First-principles data

[DFT-PBEsol] Si at the (10-12)[1-210] symmetric tilt grain boundary of hcp Ru, solute coverage of one atom per 0.69 nm² (remark: the same calculation in r2SCAN missed its lab check): segregation energy from a substitutional site in bulk Ru (negative if bound) (most stable site) = -1.08 eV